Simulation summary

Sc8AsP3Te4 (R-3m) | r2SCAN (remark: metallic, and in good metals electrons carry most of the heat) | bulk over shear modulus 1.48 | longitudinal sound speed 5.67 km/s | transverse sound speed 3.38 km/s | mean sound speed 3.74 km/s | Debye temperature 397 K | minimum lattice thermal conductivity 0.88 W/(m K)